{"formula": "α-tin monoxide", "sg": "P4/nmm", "xc": "HSEsol", "remark": "doubtful: the result may owe much to the strain of another method's geometry", "theoretical band gap [eV]": 0.28, "experimental value": "band gap 0.7 eV"}
{"formula": "Sn3Ge8Si", "sg": "P3m1", "case": "Al substituting for Si, 1 in 4", "xc": "r2SCAN+D3(BJ)-ATM", "remark": "doubtful", "substitution energy [eV]": -0.25}
{"formula": "FeN2", "sg": "Pnnm", "case": "(010) surface, 4.6 Å film", "xc": "r2SCAN+rVV10", "work function [eV]": 4.54}
{"formula": "O12 V1 Y6", "sg": "R-3", "case": "neutral yttrium vacancy (Vac_Y), 38-atom simulation cell", "xc": "HSE", "density of states within about 0.4 eV of the Fermi level [states/eV per atom]": 0.003, "net spin moment of the cell [μB]": 5, "largest spin moment on one atom [μB]": 0.791}
{"formula": "C1 Sb1 Ti2", "sg": "R-3m", "xc": "r²SCAN", "formation energy [eV/atom]": -0.76}
{"formula": "Cu9 Ni1 Pt2", "sg": "P-3m1", "case": "palladium-on-platinum substitution (Pd_Pt), 1-in-6 replacement", "xc": "r²SCAN", "density of states within about 0.4 eV of the Fermi level [states/eV per atom]": 0.534}
{"formula": "FeSi-type PdAl", "case": "cobalt-on-palladium substitution (Co_Pd), 1-in-16 replacement", "xc": "HSE", "substitution energy [eV]": 2.20}
{"formula": "Ca3 Rh1(010)", "sg": "Pnma", "case": "9.3 Å thick film", "xc": "GGA-PBEsol", "surface energy [J/m2]": 0.56}
{"formula": "arsenic triselenide", "sg": "C2/m", "case": "vanadium-on-arsenic substitution (3-fold site), 1-in-12 replacement", "xc": "TPSS", "net spin moment of the cell [μB]": 2, "largest spin moment on one atom [μB]": 1.842}
{"formula": "Cs2SeF4Cl2", "sg": "I4/m", "case": "(101) surface, 11.6 Å film", "xc": "r²SCAN", "theoretical smallest direct gap [eV]": 3.240}
{"formula": "Ti2VIr3", "sg": "P4/mmm", "case": "(110) surface, 8.0 Å film", "xc": "LDA", "remark": "doubtful: it includes the strain energy of another functional's geometry", "surface energy [J/m2]": 3.03}
{"formula": "ordered MoSe1.5Te0.5", "case": "two-dimensional (2D) nanosheet", "xc": "MS-PBEl", "remark": "doubtful", "ionization energy [eV]": 5.42}